We ran PBE0-D3(BJ)//ωB97X-D3(BJ) on the gas-phase dissociative ionization e⁻ + La(OMe)2 → La(OMe)⁺ + OCH3 + 2 e⁻ (remark: not checked against measurements) and found that its thermochemical threshold energy at 0 K is 9.77 eV. We ran r2SCAN+rVV10 on an Fe(100) substrate with a pseudomorphic Au coating (1 ML) and found that its work function is 4.96 eV, its shortest distance from the first layer to substrate Fe is 2.70 Å, its Bader charge per atom of the first layer is -0.38 e, its magnitude of the top layer's Hirshfeld spin moment per atom is 0.08 μB and its top layer's d-band centre relative to the Fermi level is -4.19 eV. We ran r2SCAN+rVV10 on the reaction BH3(g) → BH2* + H* (dissociative adsorption) at the two atoms of one dimer (bare Si and bare Si) on biaxially strained (−3.0%) clean Si(001)-(2×1) (2.22 nm² supercell) and found that its length of the new B-Si bond in the product is 1.94 Å and its length of the new H-Si bond in the product is 1.50 Å. We ran rev-vdW-DF2 on the reaction PtF6(g) + 3 H2(g) → Pt(s) + 6 HF(g) (remark: this method missed its lab check, putting depositions too far uphill) and found that its electronic reaction energy is -8.58 eV, its reaction free energy with each gas at 1 bar (200 °C) is -9.71 eV, its reaction free energy with each gas at 1 bar (300 °C) is -10.02 eV and its reaction free energy with each gas at 1 bar (400 °C) is -10.33 eV. When one Ga atom on free-standing graphene with a divacancy rebuilt as three pentagons and three heptagons is calculated with RPBE on r2SCAN+rVV10 geometries (remark: the same calculation in r2SCAN+rVV10 missed its lab check), the binding energy (at its deepest site, against the free atom, positive if bound) is 1.82 eV, the energy relative to the free atom (at the transition state for passing through) is 3.90 eV, the energy relative to an adatom on the pristine sheet (at its deepest site) is -1.34 eV and the energy relative to an adatom on the pristine sheet (at the transition state for passing through) is 4.38 eV. We ran ωB97M-V//r2SCAN+rVV10 on the reaction O-SiH(NMe2)2* + OH → O-Si(NMe2)2(OH)* + H (ligand's substitution by a radical; following O-H* + SiH(NMe2)3 → O-SiH(NMe2)2* + HNMe2; the grafted Si is bonded to one O of the surface) on α-cristobalite SiO2(101) surface with a single-silanol density of 4.9 nm⁻² (1.63 nm² supercell) (remark: not checked against measurements) and found that its reaction energy (from the separated reactants to the separated products) is -1.64 eV, its reaction energy (from the separated reactants to the separated products, at the best site found) is -1.93 eV, its reaction energy (from the separated reactants to the adsorbed products, before desorption) is -1.61 eV and its desorption energy of the gaseous product is -0.04 eV. We ran rev-vdW-DF2 on the reaction NH3* → NH2* + H* on Ir(111) precovered with 1.9 (EtCp) per nm² (1.61 nm² cell) (remark: this method missed its lab check on clean surfaces' barriers; any barrier to entering the layer is left out) and found that its energy of the transition state relative to the gas-phase reactant is 0.28 eV. We ran ωB97X-D3(BJ) on the transition state for the gas-phase ligand-exchange reaction NbCl5 + Si2H6 → NbHCl4 + SiH3SiH2Cl (on the singlet potential energy surface) and found that its magnitude of the imaginary frequency is 153 cm-1, its Nb-Si distance (additional bond between the two reactants) is 3.19 Å, its Nb-Si Mayer bond order (additional bond between the two reactants) is 0.22 and its total Hirshfeld charge on the first reactant's atoms is 0.03 e. When polar Pca2₁ HfO2 with cation-site fractions of 12.5% Lu and 12.5% Nb (no applied stress, random alloy modelled by one Hf24Lu4Nb4O64 SQS, single-domain, axis convention: 1 the longest axis, 3 parallel to P on the fluorite-referenced branch) is calculated with HSE (remark: not checked against measurements), the piezoelectric constant e33 is -1.48 C/m², the piezoelectric constant e31 is -2.56 C/m², the piezoelectric constant e32 is -1.72 C/m², the piezoelectric constant e15 is -0.44 C/m² and the piezoelectric constant e24 is 0.63 C/m². We ran HSE06 (partly with r2SCAN force constants) + T-matrix and Boltzmann transport on Bi replacing C (Bi_C) in zinc-blende SiC (charge state +1, free-carrier scattering neglected) (remark: the same calculation in r2SCAN missed its lab check on dopants that give free carriers; the defect's scattering is probably a little low) and found that its threshold defect concentration (lowering the lattice thermal conductivity at 300 K by 10%) is 1.8e+18 cm⁻³ and its threshold defect concentration (lowering the lattice thermal conductivity at 300 K by 50%) is 2.9e+19 cm⁻³. We ran GGA-PBEsol on Ti randomly substituted for Ta in Ta2N (P-3m1) (c = 12.1/100 per lattice site, or 18% relative to Ta sites only) and found that its density of states at the Fermi level is 0.42 states/(eV atom). We ran HSE on Pca2_1 ZrO2:(La,Ge) with 6.25% La and 3.12% Ge on the cation sublattice and 1.56% charge-compensating V_O on the O sublattice (no applied stress, random alloy modelled by one Zr29La2GeO63 SQS, single-domain, axis convention: 1 the longest axis, 3 parallel to P on the fluorite-referenced branch) (remark: not checked against measurements; the polar phase is strongly distorted) and found that its piezoelectric constant e33 is -1.06 C/m², its piezoelectric constant e31 is -1.42 C/m², its piezoelectric constant e32 is -1.48 C/m², its piezoelectric constant e15 is 0.31 C/m² and its piezoelectric constant e24 is 0.50 C/m². We ran r2SCAN+rVV10 on a substrate-free ZrO2 film with a thickness of 4 cation layers, cut parallel to the (100) plane of the polar Pca21 crystal (bulk P along [001], 2 surface oxygen per face per 26 Å² cell replaced, each by 2 fluorine atoms) (remark: not checked against measurements) and found that its change from the bulk in the spacing between cation layers 1 and 2 (counted from the surface, mean of both faces) is 0.9 % and its change from the bulk in the spacing between cation layers 2 and 3 (counted from the surface, mean of both faces) is -0.1 %. We ran HSE on Sb replacing Zr (Sb_Zr) in ZrHfO4 (P2_1) (atomically ordered alloy) and found that its distance from the Sb atom to its nearest neighbour, O (charge +1) is 1.94 Å, its displacement of the Sb atom from the lattice site (charge +1) is 0.19 Å, its distance from the Sb atom to its nearest neighbour, O (charge -1) is 2.09 Å and its displacement of the Sb atom from the lattice site (charge -1) is 0.17 Å. When the reaction O-H* + Ru(chd)(CO)3 → O-Ru(CO)3(chd·H)* (Ru(chd)(CO)3 = tricarbonyl(1,3-cyclohexadiene)ruthenium) on Cu2O(100) with a bridging OH density of 5.6 nm⁻², as a model of the native oxide on Cu (1.43 nm² supercell, gas pressure 10 Pa) is calculated with transition-state theory on optB88-vdW//r2SCAN+rVV10 (remark: r2SCAN+rVV10 missed its lab check on sticking probabilities; a lower path may exist; the product can fall back, so it assumes a further step that takes 1 s; with estimated vibrations), the log10 of the net rate per site in s⁻¹, ignoring competing reactions (150 °C) is -13.4, the log10 of the net rate per site in s⁻¹, ignoring competing reactions (250 °C) is -13.7, the log10 of the net rate per site in s⁻¹, ignoring competing reactions (350 °C) is -13.9 and the log10 of the net rate per site in s⁻¹, ignoring competing reactions (450 °C) is -14.0. When adsorbed XeF2 on the hydroxylated (-111) surface of monoclinic HfO2, with 2.3 terminal and 2.3 bridging OH groups per nm² (undissociated, 0.76 molecules/nm²) is calculated with r2SCAN+rVV10 (remark: at best metastable, as a reacted form is lower in r2SCAN+rVV10), the net Bader charge on the adsorbate is 0.00 e and the vacuum level shift on adsorption is -0.19 eV. When the aqueous conversion of [WOCl2(OH)(H2O)2] (distorted octahedral, doublet) to [WOCl2(OH)(H2O)] (square pyramidal, doublet) (balanced by liquid water) is calculated with LC-ωPBE-D3(BJ)/SMD//B3LYP-D4 with no outer waters (remark: not checked against measurements), the standard Gibbs energy change at 25 °C is 18.5 kJ/mol. We ran a collision-limit estimate on ωB97M(2)//PBE0-D3(BJ) on the gas-phase reaction Al(SMe)3 → Al(SMe)2 + SMe (remark: not checked against measurements) and found that its log10 of an upper bound on the high-pressure rate constant in s⁻¹ (200 °C) is -21.4, its log10 of an upper bound on the high-pressure rate constant in s⁻¹ (300 °C) is -14.2 and its log10 of an upper bound on the high-pressure rate constant in s⁻¹ (400 °C) is -9.1. We ran LAK on r2SCAN geometries on an In atom (bonded to 5 O; 2.71 Å from the defect) at interstitial H (charge -1; as a hydroxyl; nearest metals Zn at 2.4 Å, Zn at 2.5 Å, In at 2.7 Å, In at 2.7 Å and In at 3.5 Å) in amorphous ternary oxide containing indium and zinc in a mole ratio of 5 to 1 (remark: such values missed their lab check, which had only other elements; a learned potential made the glass; it may ionize in a larger cell; metals trap two of the electrons, and in HSE06 such forms are almost never as stable as charge +1; includes a lasting rearrangement of the glass) and found that its quadrupole coupling C_Q of ¹¹⁵In is -348 MHz. We ran rev-vdW-DF2 on the reaction Ni(CH2CHCH2)Cp(g) + 2/3 Si3H8(g) → NiSi2(s) + CpH(g) + CH3CHCH2(g) + 5/3 H2(g) (remark: this method missed its lab check, putting depositions too far uphill) and found that its electronic reaction energy is -2.52 eV, its reaction free energy with each gas at 1 bar (200 °C) is -3.53 eV, its reaction free energy with each gas at 1 bar (300 °C) is -3.75 eV and its reaction free energy with each gas at 1 bar (400 °C) is -3.96 eV. We ran r²SCAN on a free-standing (10-10) nanofilm (thickness 1.19 nm) of Os (P6_3/mmc) (thickness 10 atomic layers, two Os-terminated surfaces, each cut 0.79 Å above the underlying layer, T = 300 K, I ∥ [0001]) (remark: not checked against measurements; magnetic here, unlike the bulk, perhaps spuriously; functionals differ widely on its moments) and found that its ballistic conductance per width is 15.6 G₀/nm, its ballistic conductance per cross-sectional area is 1.02 ×10¹⁵ S/m², its ratio to the bulk's ballistic conductance per area is 0.711, its ratio to the bulk's conductivity (at the same constant relaxation time) is 0.455 and its share of the ballistic conductance in the majority spin channel is 53 %. We ran rev-vdW-DF2//r2SCAN+rVV10 on the reaction C6H6 → C6H5* + H* (by C-H scission) on clean molybdenum (110) surface (surface cell area 1.12 nm²) (remark: r2SCAN+rVV10 missed its lab check on barriers) and found that its activation barrier (from the adsorbed state) is 0.86 eV and its transition-state energy (relative to the separated reactants) is -1.65 eV. When a Si atom (bonded to 2 Ni and Al of the surface) of reacted SiI4 (split into Si (on Al and Ni) and 4 × I (on Al and Ni)) on bare NiAl(110) surface (θ = 1.08 nm⁻²) is calculated with PBEsol ΔSCF on r2SCAN+rVV10 geometries (remark: its lab check passed, but had no case like this; other products may be lower), the core-level Si 2p3/2 binding energy (from the Fermi level, calibrated to one measured line) is 98.92 eV. We ran ωB97M-V//ωB97X-D3(BJ) on the gas-phase ion-pair formation e⁻ + P(OMe)2 → P(OMe)⁺ + OCH3⁻ + e⁻ (remark: not checked against measurements) and found that its thermochemical threshold energy at 0 K is 9.95 eV. We ran r2SCAN with spin–orbit coupling + Boltzmann transport with a constant mean free path on Ni4Ca4Ge3 (Cmcm) (structure optimized with r2SCAN, axes chosen so that c > b > a) (remark: the same calculation in r2SCAN missed its lab check; so anisotropic that a polycrystal's value can lie far from the mean) and found that its apparent carrier density from the size of the mean Hall coefficient at 295 K is 1.02 ×10²² cm⁻³ and its Hall mobility at 295 K per nm of mean free path is 2.82 cm²/(V s). We ran HISS on interstitial H near the interface of SiO2 on Si(110) (0.0 Å into the Si from interface 2, bonded to 1 O at charge +1, bonded to 1 Si at charge -1, Fermi level at the VBM of Si, against H2 molecules) (remark: one site in one model; its depth differs with its charge; not checked against measurements) and found that its formation energy (charge +1) is 0.19 eV. When an O atom (bonded to 3 In; 3.49 Å from the defect) at an O vacancy (charge 0; the missing O was bonded to 2 In and 1 Ga; nearest metals In at 1.6 Å, In at 1.8 Å, In at 2.7 Å, Ga at 2.8 Å and Ga at 3.4 Å) in amorphous In-Ga-Zn oxide (In:Ga:Zn = 2:1:1) is calculated with HSE06 on r2SCAN geometries (remark: such values missed their lab check; a learned potential made the glass), the quadrupole coupling C_Q of ¹⁷O is 4.52 MHz. When a Zn atom (bonded to 4 O; 3.55 Å from the defect) at an O vacancy holding two H (charge 0; as two H on metals; the missing O was bonded to 2 Ga and 1 Zn; nearest metals Zn at 1.7 Å, Ga at 2.0 Å, Ga at 2.7 Å, Zn at 2.8 Å and Zn at 3.5 Å) in a-InGaZnO4 (low density, 5.24 g/cc) is calculated with HSE06 on r2SCAN geometries (remark: such values missed their lab check; a learned potential made the glass; includes a lasting rearrangement of the glass), the quadrupole coupling C_Q of ⁶⁷Zn is -16.8 MHz. When the CH3C adlayer on the Si/Ti-terminated C54-TiSi2(131) surface (a < b < c) (supercell area of 1.11 nm²) is calculated with rev-vdW-DF2 (remark: not checked against measurements), the mean formation energy per adsorbate (8.1 per nm², against CH4(g) and H2(g)) is 1.64 eV, the mean formation energy per adsorbate (9.0 per nm², against CH4(g) and H2(g)) is 1.84 eV and the mean formation energy per adsorbate (10.0 per nm², against CH4(g) and H2(g)) is 2.02 eV. When an In atom (bonded to 5 O; 2.94 Å from the defect) at interstitial H (charge +1; as a hydroxyl; nearest metals In at 2.5 Å, In at 2.7 Å, Zn at 2.8 Å, In at 2.9 Å and In at 3.0 Å) in amorphous indium gallium zinc oxide with an atomic ratio of In:Ga:Zn = 5:1:3 is calculated with LAK on r2SCAN geometries (remark: such values missed their lab check, which had only other elements; a learned potential made the glass), the quadrupole coupling C_Q of ¹¹⁵In is -161 MHz. When the reaction Si-H + H2O → Si-OH + H2 of one molecule with one Si-H bond in silicon-rich amorphous SiN:H containing 13 at.% hydrogen (modeled as Si52N56H16) (at one 1.49 Å bond picked for a low transition state, with the attacked Si bonded to 1 H, 2 N and 1 Si, and the leaving H to 1 Si) is calculated with r2SCAN+rVV10 (remark: not checked against measurements; the glass is a bond-switching model), the energy of the molecule beside the bond before it reacts (relative to the free gas and the empty glass) is -0.03 eV. When polar orthorhombic (Pca21) Hf0.5Zr0.5O2 with Pb on 6.25% of the cation sites and compensating vacancies on 3.12% of the O sites (stress-free, one quasi-random Hf15Zr15Pb2O62 cell, uniform polarization reversal with the polar and spacer layers swapping roles) is calculated with r2SCAN+rVV10 (remark: this method missed its lab check; real films switch at far lower fields), the intrinsic coercive field from the path's steepest slope (forward) is 11.1 MV/cm and the intrinsic coercive field from the path's steepest slope (backward) is 3.7 MV/cm.